Simulation summary

1. Ba8RhAs3Br4 (space group R-3m): r²SCAN+rVV10 shifted to the HSE06 gap calculated onset above band gap 0.16 eV, onset of direct absorption at 10 per μm 2.18 eV, direct absorption at 589 nm 2.1 per μm, efficiency of an ideal solar cell 0.5 μm thick by direct absorption 19.7 %